When cubic Sc₂MnO₄ [Fd-3m] is calculated with HSE06, on the structure from r²SCAN+U, of the electrons alone, at long wavelengths, the refractive index is 1.958 and the birefringence is 0.000.